Calculated properties

We ran HSE on MgAuCl3 (Pnma) and found that its calculated smallest direct gap is 4.07 eV.
We ran r2SCAN+rVV10 on As2 Cr1 Mo1 O6 (P-31c, no. 163) and found that its net magnetization is 0.00 μB/atom.